Computed values

Within RPBE//rev-vdW-DF2, the reaction Ni(CH2CHCH2)(Cp)* → Ni(cyclo[CCHCHCHCH])(CH2CHCH2)* + H* on Si-terminated NiSi2(111) precovered with 5.2 H per nm² (slab cell with a surface area of 1.15 nm²) (remark: DFT didn't follow the whole path) is found to have an activation energy (Ea) relative to the adsorbed reactant state of 1.04 eV, a transition-state energy referenced to the vapor-phase reactant of 0.87 eV and a transition-state energy relative to that on the clean surface, both referenced to the gas phase of 0.14 eV. Within r2SCAN+rVV10//rev-vdW-DF2, the acetylacetonate complex Ir(acac)(CO)₂* splitting into Ir(acac)(CO)* and CO* on Ir(111) precovered to 23.0 B per nm² (1.61 nm² cell, acac: acetylacetonate) (remark: the same calculation in rev-vdW-DF2 missed its lab check on clean surfaces' barriers; the layer has a lower arrangement that the search missed; the barrier may be far too high, as the path may not begin at the reactant's lowest pose; the surface itself rearranges; the search may have missed a lower arrangement of the layer) is found to have an activation energy (Ea) relative to the adsorbed reactant state of 0.81 eV and a transition-state energy referenced to the vapor-phase reactant of -2.02 eV. the reaction I2* → 2 I* on Si-terminated MnP-type RhSi(011) (axes b < a < c) precovered with 8.8 Cl per nm² (slab cell with a surface area of 1.58 nm²) was studied in rev-vdW-DF2 (remark: this method missed its lab check on clean surfaces' barriers; the saddle has no imaginary mode on a rigid slab), where its activation energy (Ea) relative to the adsorbed reactant state equals 0.54 eV and its Ea of the reverse step, with the products adsorbed apart as the reference equals 1.83 eV. Within r2SCAN+rVV10//rev-vdW-DF2, Al(Me-amd)(CH₃)₂(a) → Al(CH₃)₂(a) + Me-amd(a) over RuAl(110) with Al/Ru termination (Me-amd: N,N'-dimethylacetamidinate) (remark: the same calculation in rev-vdW-DF2 missed its lab check; the slab's lower magnetic state isn't used; further bonds break past the saddle) is found to have an activation energy (Ea) relative to the adsorbed reactant state of 0.22 eV and a transition-state energy referenced to the vapor-phase reactant of -2.25 eV. Within r2SCAN+rVV10//rev-vdW-DF2, splitting of surface-bound SiH₂OC(CH₃)(CHC(CH₃)(O)) into acac* and SiH₂* on the Co/Si-terminated (110) facet of CoSi₂ (acac: acetylacetonate) (remark: the same calculation in rev-vdW-DF2 missed its lab check) is found to have an activation energy (Ea) relative to the adsorbed reactant state of 1.14 eV. Within RPBE//rev-vdW-DF2, F loss from adsorbed RhF₃ to give RhF₂* and F* on the Al/Rh termination of RhAl(110) after preadsorption of 3.0 Cl atoms nm⁻² (slab cell with a surface area of 1.01 nm²) (remark: the saddle has no imaginary mode on a rigid slab; the saddle is mainly another motion than the bond's breaking; further bonds break past the saddle) is found to have an activation energy (Ea) relative to the adsorbed reactant state of 0.25 eV and an Ea of the reverse step, with the products adsorbed apart as the reference of 0.67 eV. the step Ru(acac)2(CO)₂* → Ru(acac)(CO)₂* + acac* on an Ru(0001) slab carrying 4.4 preadsorbed C₂H₅ per nm² (1.59 nm² cell, acac: acetylacetonate) was studied in rev-vdW-DF2 (remark: this method missed its lab check on clean surfaces' barriers; the layer rearranges into a higher form than its reference, and a lower one may exist; the search may have missed a lower arrangement of the layer; a lower path may have been missed), where its activation energy (Ea) relative to the adsorbed reactant state equals 1.50 eV. the reaction CH3OH* → CH3* + OH* on Mo(321) precovered with 2.7 CH2CHCH2 per nm² (1.11 nm² cell) was studied in optB88-vdW//rev-vdW-DF2 (remark: the same calculation in rev-vdW-DF2 missed its lab check on clean surfaces' barriers; a structure isn't fully relaxed), where its activation energy (Ea) relative to the adsorbed reactant state equals 0.78 eV, its Ea of the reverse step, with the products adsorbed apart as the reference equals 2.72 eV and its transition-state energy relative to that on the clean surface, both referenced to the gas phase equals 0.33 eV. AlCl₃* → AlCl₂* + Cl* on Rh(100) was studied in optB88-vdW//rev-vdW-DF2 (remark: the same calculation in rev-vdW-DF2 missed its lab check; it probably has a faster way to split), where its activation energy (Ea) relative to the adsorbed reactant state equals 0.10 eV and its transition-state energy referenced to the vapor-phase reactant equals -2.30 eV. MoO₂Br₂(ads) → MoO₂Br(ads) + Br(ads) on Mo₃Si(110) (Si termination, O precoverage 11.8 nm⁻²) (slab cell with a surface area of 1.35 nm²) was studied in r2SCAN+rVV10//rev-vdW-DF2 (remark: the same calculation in rev-vdW-DF2 missed its lab check on clean surfaces' barriers; the surface itself rearranges; the layer rearranges into a higher form than its reference, and a lower one may exist; the layer has a lower arrangement that the search missed; the saddle has no imaginary mode on a rigid slab), where its activation energy (Ea) relative to the adsorbed reactant state equals 0.43 eV. Within optB88-vdW//rev-vdW-DF2, the reaction AlI3* → AlI2* + I* on Al-terminated θ-CuAl2(001) precovered with 15.7 Al per nm² (slab cell with a surface area of 1.46 nm²) (remark: the same calculation in rev-vdW-DF2 missed its lab check on clean surfaces' barriers; an adsorbed state may be short-lived) is found to have an activation energy (Ea) relative to the adsorbed reactant state of 0.12 eV. Within optB88-vdW//rev-vdW-DF2, the reaction SiHCl3* → SiCl3* + H* on Si-terminated TaSi2(10-12) precovered with 11.8 Si per nm² (1.53 nm² cell) (remark: the same calculation in rev-vdW-DF2 missed its lab check on clean surfaces' barriers) is found to have an activation energy (Ea) relative to the adsorbed reactant state of 0.80 eV and a transition-state energy referenced to the vapor-phase reactant of 0.20 eV.